Computed values

Formula  Symmetry  Method  Result  measured
KFePdF6  No. 149  r2SCAN+U  basal-plane hole effective mass 12 mₑ  -
Ba2CePuO6  No. 14  r²SCAN  magnetisation μ0M 0.27 T  -
Hf6PdGa2  No. 189  r²SCAN  theoretical Eg^SOC 0.00 eV  -
NdCoSi  No. 129  r²SCAN  compression modulus 68 GPa  -
PbCr3S5  No. 12  r²SCAN  product of resistivity and electron mean free path along the least favourable axis 271 ×10⁻¹⁶ Ω m²; current spin polarisation P -15 %  -
Nb2CAs MAX phase  -  r²SCAN  product of resistivity and electron mean free path along the least favourable axis 14.1 ×10⁻¹⁶ Ω m²  -
LaCu3Pd4O12  No. 204  r2SCAN+U  Vzz(La) 0.00 ×10²¹ V/m²; Vzz(Cu) -8.05 ×10²¹ V/m²; EFG asymmetry parameter η at the Cu site 0.30; magnitude of the Cu quadrupole coupling constant 42.8 MHz; maximum copper nuclear quadrupole resonance (NQR) frequency 21.7 MHz; Vzz(O) -13.9 ×10²¹ V/m²  -
Y2CoRhZn  No. 44  r²SCAN  Bader partial charge averaged over Y sites 1.55 e; Bader partial charge averaged over Co sites -1.00 e; Bader partial charge averaged over Rh sites -1.66 e; Bader partial charge averaged over Zn sites -0.44 e  -
SrAu10Zn2  Fmmm  r²SCAN  mean Bader atomic volume of strontium 17.9 Å^3; mean Bader atomic volume of gold 20.3 Å^3; mean Bader atomic volume of zinc 11.3 Å^3  -
RbLu(SO4)2  P2/c  r²SCAN  magnitude of the Lu quadrupole coupling constant 599 MHz; maximum lutetium nuclear quadrupole resonance (NQR) frequency 118 MHz; Vzz(S) -2.95 ×10²¹ V/m²; EFG asymmetry parameter η at the S site 0.95; magnitude of the S quadrupole coupling constant 4.94 MHz; maximum sulfur nuclear quadrupole resonance (NQR) frequency 2.82 MHz  -
TiCoNiSn  F-43m  r²SCAN  Sn 5s PDOS per atom integrated over occupied states 1.4; centre of gravity of the occupied Sn 5s states with respect to the Fermi energy -9.24 eV; Sn 5p PDOS per atom integrated over occupied states 3.3; centre of gravity of the occupied Sn 5p states with respect to the Fermi energy -4.44 eV  -
LiIn2S3I  No. 8  r2SCAN+rVV10  ΔEf -0.91 eV atom⁻¹  -
Mn3Sn  No. 59  r²SCAN  magnetisation μ0M 0.56 T; Fermi-level spin polarization -62 %  -
Ba2Pd6InP  R-3m  r²SCAN  reflectance at 450 nm 51 %; reflectance at 550 nm 50 %; reflectance at 633 nm 47 %; reflectance at 650 nm 48 %  -
Sr3Pd4In4  I-43m  r²SCAN  magnitude of the Pd quadrupole coupling constant 34.2 MHz; maximum palladium nuclear quadrupole resonance (NQR) frequency 10.3 MHz; Vzz(In) -15.0 ×10²¹ V/m²; EFG asymmetry parameter η at the In site 0.00; magnitude of the In quadrupole coupling constant 280 MHz; maximum indium nuclear quadrupole resonance (NQR) frequency 46.7 MHz  -
Sr2Co(PO4)2  P21/c  r2SCAN+U  bulk/shear modulus ratio 2.36; longitudinal sound velocity 5.42 km/s; speed of sound (transverse waves) 2.82 km/s; average speed of sound 3.16 km/s; ΘD 395 K; κph,min 1.1 W/(m·K)  -
Au2TeS  Cm  r2SCAN+rVV10  reflectance at 450 nm 46 %; reflectance at 550 nm 48 %; reflectance at 633 nm 47 %; reflectance at 650 nm 46 %  -
Tl2HgCl2F2  I4/mmm  r2SCAN+rVV10  electron eff. mass (ab plane) 0.93 mₑ; electron effective mass along the c axis 0.21 mₑ  -
indium monoselenide (InSe)  No. 58  r2SCAN+rVV10  ΔEf -0.64 eV atom⁻¹  InSe (rhombohedral, R3m): formation enthalpy = -118 kJ/mol (298 K)
C13H10BrNO2  No. 2  r2SCAN+rVV10  electron effective mass me* (13° off the b-axis) 5.5 mₑ; electron m* at 15° relative to the c axis 27 mₑ; electron effective mass at 10° from the normal to the bc plane 46 mₑ  -
CaIrZnIn  Cmc21  r²SCAN  optical absorption per unit volume of a small spherical particle in water between 400 and 700 nm 20 μm²/μm³; optical absorption per unit volume of a small spherical particle in water between 700 and 1350 nm 5.5 μm²/μm³  -
C4H6FeO6  No. 19  HSE  theoretical minimum direct band gap 3.74 eV  -
Mg5Ga4Al4  No. 87  r²SCAN  optical dielectric constant (real part, 633 nm) -14; optical dielectric constant (imaginary part, 633 nm) 38  -
Sc6BiAs2S3  C2/m  r²SCAN  Bader partial charge averaged over Sc sites 1.63 e; Bader partial charge averaged over Bi sites -1.44 e; Bader partial charge averaged over As sites -1.80 e; Bader partial charge averaged over S sites -1.58 e  -